Computed values

crystal  system  functional  remark  Bader atomic charge of the N atom taking part in the reaction, at the transition state [e]  Bader atomic charge of the H atom taking part in the reaction, at the transition state [e]  Bader atomic charge of the Hf atom taking part in the reaction, at the transition state [e]  Bader atomic charge of the O atom taking part in the reaction, at the transition state [e]
NH2/NH-terminated amorphous Si3N4 (4.3 NH2/nm², 4.3 NH/nm²)  reaction N-H* + Hf(OiPr)4 → N-Hf(OiPr)3* + iPrOH (Hf(OiPr)4 = tetraisopropoxohafnium) at a full inhibitor layer of acetic acid (bound by AcOH + NH2* → C2H3O2* + NH3; 4.3 per nm²), in-plane cell area 1.16 nm²  r2SCAN+rVV10  one patch of a glass that a learned potential made; the slab has a lower form  -2.18  0.57  2.63  -1.22